* MgZrRh (space group #129), substitutional Pb impurity at the Mg site (PbMg), 1 of 18 replaced: r2SCAN+SOC (remark: doubtful: it includes the strain energy of another functional's geometry) substitution energy 0.40 eV
* AgZnGa (space group #156), substitutional Ge impurity at the Ga site (GeGa), 1 of 9 replaced: WC (remark: doubtful: it includes the strain energy of another functional's geometry) substitution energy 0.36 eV
* Ba5InSi2 (space group #69), substitutional Cd impurity at the In site (CdIn), 1 of 4 replaced: DFT (PBEsol) substitution energy 0.48 eV
* SiSb4Te7 (space group #164), substitutional P impurity at the Si site (PSi), 1 of 4 replaced: HSE06 hybrid DFT (remark: doubtful: it includes the strain energy of another functional's geometry) substitution energy 0.81 eV
* RuSi4P4 (space group #1), substitutional Al impurity at the Si site (AlSi) (site 2 of 4), 1 of 16 replaced: r2SCAN+rVV10 substitution energy 0.81 eV
* C15 TaV2 (space group Fd-3m), In substituting for Ta, 1 in 8: r2SCAN+SOC substitution energy 0.93 eV
* Hf2Zr2CN (space group Cmmm), Se substituting for N, 1 in 4: DFT (PBEsol) substitution energy 3.05 eV
* CdZnO2 (space group I-42d), Al substituting for Zn, 1 in 8: DFT (PBEsol) substitution energy -3.84 eV